Simulation summary

MACE-MPA-0 (machine-learned potential) run on TaPt₂S₃Se₃ (P3m1, #156), neutral vacancy on the tantalum sublattice (V_{Ta}), 36-atom supercell, referenced to the pure elements (remark: doubtful: it includes the strain energy of another functional's geometry) finished: ΔE_f = 2.63 eV